DFT results

crystal; space group; method; computed band gap [eV]; measured
CaAl₂C₂; No. 164; HSE06; 1.59; -
LN-type zinc metatitanate; -; HSE06; 4.57; ZnTiO3 (R-3): band gap = 3.1 eV
ReSi2CN3; R3m; HSE06; 2.15; -
CsSb₄F₁₃; No. 82; HSE06; 6.05; -
K₄BaSi₃O₉; No. 40; r2SCAN; 5.01; -
AgPbO₂; No. 12; r2SCAN; 0.48; -
ZnBe₃I₄Br₄; No. 5; G0W0 with spin-orbit coupling; 5.62; -
Cs₂Pb₂O₃; No. 160; DD-r2SCANH with spin-orbit coupling; 4.66; -
SrBi₂O₄; No. 12; HSE06; 3.73; -
Ba₂Bi₂O₅; No. 55; HSE06; 1.70; -
LiSi₆S; No. 166; HSE06; 1.27; -
LaGeI; No. 164; LDA; 0.00; -
beta-tin tetraborate; -; r2SCAN+rVV10; 4.02; -
PbCl₄ (lead tetrachloride); No. 15; HSE06; 2.94; -
NaMgSbO4; Imma; HSE06; 4.02; -
PdAuAl₄; No. 166; r2SCAN; 0.00; -